1. Zn3Ru8Te19 [Cmc21]: r2SCAN+rVV10 E_form -0.40 eV/atom
2. Li5MgZnAs3 [P63mc]: ensemble Monte Carlo (on r2SCAN's valleys corrected by HSE06) transient electron drift velocity averaged over the initial 50 nm at 100 kV/cm 1.46 10⁷ cm/s, electron drift velocity v_d at E = 100 kV/cm 0.84 10⁷ cm/s
3. LuS2 [P21/c], (112)-oriented surface: r2SCAN+rVV10 ionization potential 4.89 eV
4. Fe3PdAs8 [P2/m]: DFT (r2SCAN) bulk modulus B_0 114 GPa
5. CsLiWO4 (cesium lithium tungstate) [I-4]: hybrid DFT (HSE06) atomic volume 21.0 Å³ per atom
6. Li2Pd2H5 [P4/mmm]: DFT-PBEsol atomic volume 8.4 Å³ per atom
7. HgZn3Sb8 [P21]: DFT (r2SCAN) bulk modulus B_0 43 GPa
8. Y3Sn2SbTe8 [C2/m]: r2SCAN+rVV10 frequency of the lowest-lying optic mode at the zone centre 30 cm⁻¹, maximum zone-center phonon frequency with LO-TO splitting 191 cm⁻¹, mean polar phonon frequency 55 cm⁻¹
9. BaTb2PdO5 [Pnma], element: Ba: r2SCAN, harmonic square root of the one-axis MSD of barium atoms at 298 K calculated with the r²SCAN functional 0.110 angstrom
10. SiO2 (silica) [P21]: DFT (r2SCAN) first-step gravimetric water uptake from ice, relative to the starting solid 15.0 %
11. ordered FeSe1.5S0.5 [Pc], (21-1)-oriented surface, spin-unpolarized: r2SCAN+rVV10 E_surf 1.08 J m⁻²
12. Ba3PbS4 [Pm-3m]: r2SCAN+rVV10 calculated E_g 1.99 eV
13. Ca2AgO3 [P-1]: r2SCAN with independent particles and HSE06's gap, where absorption reaches 1 per μm (remark: by direct transitions alone, 0.08 eV above the indirect gap) photon energy at which the absorption coefficient reaches 1 μm⁻¹ 1.32 eV
14. Ca2AgNi2V2O8(AsO4) [I41/acd]: r2SCAN+U E_form -2.18 eV/atom
15. Al2Ti3Si2O13 [P312]: DFT (r2SCAN) static k value 25.4
16. tetragonal silver iodide: r2SCAN+D4 crystal density 6.13 g cm⁻³; vs experimental value: AgI (phase not stated): density 5.71 g/cm³ (298 K)